DFT results

## Pt monomer on Ni(111)
transition-state theory on RPBE results
remark: the same calculation in r2SCAN+rVV10 missed its lab check on barriers; only a scale, as the barrier is under 3 kT
per-path rate constant for hopping in the lowest-barrier direction at 100 °C: 1.1e+11 s⁻¹
per-path rate constant for hopping in the lowest-barrier direction at 250 °C: 2.3e+11 s⁻¹
per-path rate constant for hopping in the lowest-barrier direction at 400 °C: 3.5e+11 s⁻¹

## the reactant complex of the gas-phase ligand exchange SiH(CH3)3 + AlCl3 → SiHCl(CH3)2 + Al(CH3)Cl2, singlet
ωB97X-D3(BJ) results
distance between the Si and C atoms whose bond is broken in the reaction: 1.85 Å
Si-C MBO (bond broken on reaction): 1.17
distance between the Al and Cl atoms whose bond is broken in the reaction: 2.10 Å
Al-Cl MBO (bond broken on reaction): 1.14
d(Si–Cl) for the bond formed by the reaction: 3.64 Å
Si–Cl Mayer BO (bond made in the reaction): 0.03

## the reaction CH3N* → CH3* + N* on Al-terminated γ-TiAl(110)
rev-vdW-DF2 results
remark: not checked against measurements
reaction energy at infinite separation of the adsorbed species: -0.57 eV

## beta-N₄Si₃ in P6₃/m, boron at the silicon position (BSi), with the pure elements as reservoirs
r2SCAN with HSE06 band edges results
remark: not checked against measurements
defect formation energy at mid-gap: 1.17 eV
lowest-formation-energy charge state at midgap: -1 e

## interstitially incorporated hydrogen in a W(001)/Hf₀.₅Zr₀.₅O₂ (orthorhombic)/W(001) trilayer, 8.1 Å from the electrode's outer plane at interface 1, in the orthorhombic Hf0.5Zr0.5O2, 7.5×10¹³ per cm²
LAK results
remark: one site in one model
q at E_F of the electrode: -1 e
number of electrons donated to the metal gate by the defect, Bader partitioning: -0.23
net atomic charge of H from Bader analysis: -0.57 e

## the reaction COH* → OH* + C* on Co/Si-terminated CoSi(100)
harmonic transition-state theory on optB88-vdW//rev-vdW-DF2 results
remark: the same calculation in rev-vdW-DF2 missed its lab check on barriers; the surface itself rearranges
log10 of the reverse rate coefficient in s⁻¹ per surface site at 300 °C, for unit coverages of the reacting species: 0.4

## a-HfO₂ with an OH site density of 6.7 sites/nm², reaction GaMe3 → GaMe2* + Me* (GaMe3 = trimethylgallium), 1.19 nm² cell
r2SCAN+rVV10 results
remark: this method missed its lab check on barriers; one patch of a glass that a learned potential made
activation energy E_a referenced to the adsorbed state: 0.73 eV
E_TS relative to the separated reactants: -0.44 eV

## substitutional F at the O site in amorphous InGaZnO₄, at an O site originally bonded to Ga at 1.89 Å, Zn at 2.02 Å, In at 2.18 Å
DD-PBE0 results
remark: a learned potential made the glass; not checked against measurements; one site in one model
transition level (+1/-1) below E_c: -0.91 eV